Calculated properties

When the reaction B-C + HBr → B-Br + H-C of one molecule with one B-C bond in non-crystalline SiBCN with 8 atom % H (represented by Si₂₈B₂₄N₅₄C₈H₁₀) (at one 1.57 Å bond picked as typical, with the attacked B bonded to 2 N and 1 C, and the leaving C to 2 B and 2 Si at angles of 108°, 113° and 114° to the bond, at the transition state) is calculated with r2SCAN+rVV10 (remark: the glass is a bond-switching model; other bonds change too), the q_Bader(attacked B) is 2.07 e, the Bader effective charge of the departing C atom is -2.43 e, the q_Bader(Br of the molecule) is -0.27 e and the Bader charge of the transferred hydrogen is 0.03 e. When the reaction B-O + HBr → B-Br + H-O of one molecule with one B-O bond in Si₂₈B₆P₄O₇₅ model of BPSG with three B and two P for every 14 Si (at one B–O bond, 1.38 Å long, picked to give a low transition state, the attacked B bound to 3 O and the leaving O bound to 1 B and 1 Si at 127° to the bond, taken at the TS) is calculated with r2SCAN+rVV10 (remark: the glass is a bond-switching model), the q_Bader(attacked B) is 2.34 e, the Bader effective charge of the departing O atom is -1.55 e, the q_Bader(Br of the molecule) is -0.59 e and the Bader charge of the transferred hydrogen is 0.60 e.